## bare W(110), surface W atom (bonded to 10 W, and to C of the adsorbate; level with the adsorbate-free surface's top heavy atom) beside intact adsorbed acetic acid, coverage 0.88 per nm²
r2SCAN ΔSCF on r2SCAN+rVV10 geometries results
remark: its lab check passed, but had no case like this; at best metastable, as a reacted form is lower
W 4f7/2 XPS peak position on a Fermi-referenced binding-energy scale calibrated with one measured line: 31.12 eV
W 4f7/2 chemical shift referenced to the substrate's own W 4f7/2 line: -0.27 eV
initial-state contribution to the W 4f7/2 core-level shift relative to the substrate peak: -0.11 eV
W 4f7/2 final-state shift vs. the substrate line: -0.16 eV